DFT results

We ran HSE on oxygen-vacancy–hydrogen complex near the interface of an amorphous ZrO$_2$ film on amorphous Al$_2$O$_3$ (d$_{int}$ = 5.2 Å (in a-Al$_2$O$_3$, from interface #1)) (remark: one site in one model; the passivant doesn't stay bonded at the defect; a nearby site is lower; a lower state of another sort isn't counted; includes a wider rearrangement of the stack; its depth differs with its charge; this method missed its lab check) and found that its (+3/+1) charge transition level above the a-ZrO$_2$ VBM is 2.60 eV.